{"formula": "monoclinic Cu₃Mn₃Ta₂O₁₂", "sg": "No. 8", "xc": "hybrid DFT (HSE06)", "Eg (HSE06) [eV]": 1.08}
{"formula": "monoclinic Na₂WTcO₆", "sg": "No. 14", "xc": "hybrid DFT (HSE06)", "Eg (HSE06) [eV]": 1.20}
{"formula": "Mn3TiO6", "sg": "R3", "xc": "hybrid DFT (HSE06)", "Eg (HSE06) [eV]": 1.97}
{"formula": "rhombohedral Sb2Te3", "sg": "R-3m", "xc": "hybrid DFT (HSE06)", "Eg (HSE06) [eV]": 0.23, "observed": "band gap = 0.3 eV (300 K)"}
{"formula": "tetragonal BeMnSiO₄", "sg": "No. 82", "xc": "hybrid DFT (HSE06)", "Eg (HSE06) [eV]": 4.92}
{"formula": "Sr2CaReO6", "sg": "P21/c", "xc": "hybrid DFT (HSE06)", "Eg (HSE06) [eV]": 0.99}
{"formula": "orthorhombic CsMnFeF₆", "sg": "No. 74", "xc": "hybrid DFT (HSE06)", "Eg (HSE06) [eV]": 1.83}